Computed values

Calculations on WPt2 (space group #71) with DFT (PBEsol) yield a density ρ of 21.23 g/cm3, an energy relative to competing phases of -78 meV atom⁻¹ and a Fermi-level density of states of 0.56 per eV per atom. Calculations on BaAl2ZrO6 (space group #15) with DFT (r2SCAN) yield a density ρ of 4.64 g/cm3, an energy relative to competing phases of 32 meV atom⁻¹ and a cohesive energy of 6.62 eV atom⁻¹.